Calculated properties

We ran RPBE//rev-vdW-DF2 on the reaction Ru(EtCp)2* → Ru(cyclo[C(CHCH3)CHCHCHCH])(EtCp)* + H* on Ru(0001) (remark: this method puts whole depositions too far uphill) and found that its ΔE_r (each adsorbed species calculated separately) is -0.90 eV.
When the reaction GaCl3 → GaCl2* + Cl* at a full inhibitor layer of (dimethylamino)trimethylsilane (bound by SiMe3(NMe2) → SiC5H14N* + ½ H2; 2.0 per nm²), less one molecule per cell, on clean molybdenum (110) surface (slab cell with a surface area of 1.54 nm²) is calculated with rev-vdW-DF2//r2SCAN+rVV10 (remark: not checked against measurements; other bonds change too), the E(adsorbed products) − E(separated reactants) is -4.93 eV.